Relaxed structures from a DFT study of interstitial Ru in SiC (P63mc)

They can include metastable forms and reference structures, such as a clean host or a free molecule. Learned potentials proposed many of the starting structures, and made any amorphous part.

A periodic cell (C48RuSi48), relaxed in r2SCAN with forces of up to 0.34 eV/Å left:
97
Lattice="0 0 10.0772 9.2335 5.3309 0 0 10.6619 0" pbc="T T T"
Si 1.575 2.637 0.002
Si 3.079 5.331 0.015
Si 6.155 5.33 0.015
Si 4.609 7.999 0.021
Si 3.071 10.708 0.002
Si 6.156 10.662 0.014
Si 9.232 10.653 0.02
Si 7.694 13.325 0.016
Si 9.229 15.989 0.004
Si 3.179 12.496 1.774
C 1.412 2.738 1.89
C 4.738 2.734 1.872
C 3.081 5.313 1.91
C 6.164 5.343 1.904
C 9.231 5.329 1.904
C 1.523 7.887 1.873
C 4.602 7.983 1.91
C 7.591 8.035 1.872
C 3.078 10.516 1.891
C 6.143 10.671 1.909
C 9.215 10.655 1.909
C 7.709 13.326 1.905
Si 4.632 4.451 2.543
Si 3.083 7.08 2.534
Si 6.12 7.104 2.533
Si 9.064 7.201 2.481
Si 1.535 9.581 2.481
Si 7.674 9.79 2.534
Si 6.171 12.446 2.543
Si 9.213 12.408 2.533
Si 7.686 15.098 2.544
Si 1.52 4.46 2.565
Si 4.622 9.748 2.566
Ru 1.761 1.018 3.225
C 7.68 4.433 4.433
C 4.62 4.452 4.427
C 0.007 7.112 4.429
C 3.084 7.111 4.427
C 6.163 7.111 4.429
C 9.224 7.112 4.449
C 1.539 9.763 4.448
C 7.701 9.776 4.427
C 6.166 12.436 4.427
C 1.541 4.453 4.452
C 4.627 9.769 4.452
C 3.078 1.776 4.695
Si 4.623 2.668 5.046
Si 0.001 5.336 5.065
Si 3.088 5.336 5.058
Si 6.15 5.334 5.058
Si 9.191 5.305 5.086
Si 1.551 7.982 5.066
Si 4.622 7.993 5.066
Si 7.689 8.013 5.065
Si 6.166 10.666 5.058
Si 7.695 13.319 5.059
Si 1.563 2.714 5.158
Si 3.133 10.657 5.158
C 4.628 2.671 6.949
C 3.082 5.337 6.935
C 6.157 5.334 6.94
C 9.226 5.326 6.95
C 1.54 7.992 6.949
C 4.614 7.989 6.947
C 7.692 7.998 6.948
C 6.163 10.661 6.935
C 9.227 10.662 6.947
C 7.699 13.325 6.941
C 1.514 2.682 7.011
C 3.08 10.631 7.01
Si 1.53 0.883 7.584
Si 3.087 3.566 7.575
Si 6.167 3.56 7.571
Si 1.539 6.207 7.572
Si 4.619 6.216 7.58
Si 7.689 6.221 7.58
Si -0.001 8.878 7.58
Si 3.081 8.864 7.606
Si 6.146 8.889 7.572
Si 9.218 8.897 7.606
Si 4.632 11.55 7.575
Si 7.693 11.552 7.58
C 1.506 0.87 9.449
C 3.09 3.585 9.447
C 4.65 11.544 9.448
C 6.177 14.227 9.449
C 1.537 6.207 9.46
C 4.619 6.222 9.475
C 7.69 6.226 9.474
C 0.004 8.875 9.474
C 3.077 8.878 9.481
C 6.144 8.889 9.461
C 9.227 8.886 9.481
C 7.699 11.55 9.475
Si 4.627 2.671 10.048
Si 1.541 7.974 10.069
Si 7.676 8.009 10.068
